Calculated properties

Within r2SCAN+D3(BJ), BiInTe3 (R3m) is found to have a theoretical Eg (direct) of 1.091 eV.
W2SSe2Te (P3m1) (+1.6% biaxial strain in (0001), no Poisson relaxation) was studied in HSE06+D3, where its theoretical Eg (direct) equals 1.041 eV, its strain energy equals 7.479 meV atom⁻¹ and its half-trace of the in-plane stress tensor (compression negative) equals 3.675 GPa.
Within optB88-vdW, Na3PSe4 (Pmn21) is found to have a theoretical Eg (direct) of 1.807 eV.
Within HSE06+D3(BJ), C6H3F3 (C2/c) (at 4.5 GPa) is found to have a theoretical Eg (direct) of 5.417 eV.